DFT results

Task: estimate the PBEsol result for diffusion of the interstitial O along the coincidence interface of tetragonal MoSi2(110) with N-terminated TiN(111) (matched at 4:9 surface cells, rotated by 0.1°, TiN strained by 0.9% and 0.6%) (remark: the same calculation in r2SCAN missed its lab check; an idealized interface).
Answer: defect formation energy at the boundary minus that of the same defect in bulk MoSi₂ -3.37 eV